Calculated properties

FeCuC5N6O (I4mm), +1.6% biaxial strain in the (110) plane; r²SCAN; maximum spin magnetic moment on a single atom: 0.708 μ_B; strain energy per atom: 2.164 meV atom⁻¹; mean biaxial stress (tension positive): 1.350 GPa